We ran PBEsol on monoclinic Cu2HgGeSe3Te (Cm) and found that its density of states within about 0.4 eV of the Fermi energy is 0.142 states/eV per atom. When Ru_In in rock-salt InTe (1 in 16) is calculated with r2SCAN, the density of states within about 0.4 eV of the Fermi energy is 0.389 states/eV per atom. We ran r2SCAN on neutral Va_Ga (4-fold site) in tetragonal Sr2Cu4Ga3Sn (P-4m2) (30-atom cell) and found that its density of states within about 0.4 eV of the Fermi energy is 0.440 states/eV per atom. When monoclinic Zr2Ti3RuN6 (C2/m) is calculated with SCAN, the density of states within about 0.4 eV of the Fermi energy is 0.510 states/eV per atom. When a neutral Ti vacancy (site 1 of 2) in HfZr2Ti3N6 (P2/m) (24-atom cell) is calculated with HSE06, the density of states within about 0.4 eV of the Fermi energy is 0.270 states/eV per atom. We ran AM05 on 9R-BaRuO3 (R-3m) and found that its density of states within about 0.4 eV of the Fermi energy is 0.598 states/eV per atom. When tetragonal CaLa2Pd3 (P4/mmm) is calculated with MVS, the density of states within about 0.4 eV of the Fermi energy is 0.647 states/eV per atom. We ran LDA on tetragonal PdCr2Te4 (I41/amd) and found that its density of states within about 0.4 eV of the Fermi energy is 0.604 states/eV per atom, its spin polarization near the Fermi level is 23.04 % and its highest spin magnetic moment among all atomic sites is 2.848 Bohr magnetons. When In_Au (site 3 of 5) in tetragonal Au12Cu3Zn (P4/mmm) (8.33% In) is calculated with r²SCAN+SOC, the density of states within about 0.4 eV of the Fermi energy is 0.295 states/eV per atom. When tetragonal Ti2Ag3 (I4/mmm) is calculated with r2SCAN, the density of states within about 0.4 eV of the Fermi energy is 0.658 states/eV per atom, the spin polarization near the Fermi level is 10.13 % and the highest spin magnetic moment among all atomic sites is 0.824 Bohr magnetons. We ran BEEF-vdW on cubic Co5NiS8 (F-43m) and found that its density of states within about 0.4 eV of the Fermi energy is 0.693 states/eV per atom. We ran LDA on Ga_Al (6-fold site) in monoclinic Ca3Mg2Al7 (C2/m) (1 in 21) and found that its density of states within about 0.4 eV of the Fermi energy is 0.414 states/eV per atom.